Calculated properties

1. amorphous Ga-Zn oxide (Ga:Zn = 5:1), Ga atom (bonded to 4 O; 3.99 Å from the defect) at an O vacancy holding one H (charge -1; as H on metal; the missing O was bonded to 2 Ga and 1 Zn; nearest metals Ga at 1.6 Å, Ga at 1.6 Å, Zn at 2.3 Å, Ga at 2.9 Å and Ga at 3.1 Å): LAK on r2SCAN geometries (remark: such values missed their lab check; a learned potential made the glass; metals trap two of the electrons) ⁷¹Ga quadrupole coupling constant (C_Q) -15.4 MHz
2. amorphous Ga2O3, Ga atom (neighbours O at 1.77, 1.84, 1.89 and 1.93 Å; nearest metal Ga at 3.11 Å; 2.41 Å from the defect) at interstitial H (charge +1; as a hydroxyl; nearest metals Ga at 2.4 Å, Ga at 2.5 Å, Ga at 2.7 Å, Ga at 3.0 Å and Ga at 3.5 Å): HSE06 on r2SCAN geometries (remark: such values missed their lab check; a learned potential made the glass; includes a lasting rearrangement of the glass) ⁷¹Ga quadrupole coupling constant (C_Q) -25.0 MHz, EFG asymmetry parameter η 0.76
3. amorphous In-Ga oxide (In:Ga = 1:5), Ga atom (bonded to 4 O at 1.86 to 1.87 Å), defect-free, quenched sample 8: HSE06 on r2SCAN geometries (remark: such values missed their lab check; a learned potential made the glass) ⁷¹Ga quadrupole coupling constant (C_Q) -15.9 MHz